Computed values

1. K4IBrCl2F4 [Amm2, #38], biaxial ε∥ = -4.5%, (001) plane: rev-vdW-DF2 computed band-gap energy 1.4 eV
2. LaAlCO [R-3m, #166]: r2SCAN meta-GGA computed band-gap energy 0.6 eV
3. MgCu2GeTe4 [I-42m, #121]: TPSSh (remark: doubtful) computed band-gap energy 0.7 eV
4. HfZrCO [P4/mmm, #123]: OFR2 computed band-gap energy 0.0 eV